Simulation summary

formula & symmetry & system & functional & remark & enthalpy of formation [eV atom⁻¹] \\
\hline
γ′-Fe4C & Pm-3m & spins ferromagnetic & PBEsol & doubtful: it includes the strain energy of another functional's geometry & 0.1 \\
AlGaO₃ & Pnma, No. 62 & - & LDA & doubtful: it includes the strain energy of another functional's geometry & -2.6 \\
GeSi2O6 & C222 & - & LDA & - & -2.6 \\
CoPtSi₂ & P2₁, No. 4 & - & WC & doubtful: it includes the strain energy of another functional's geometry & -0.5 \\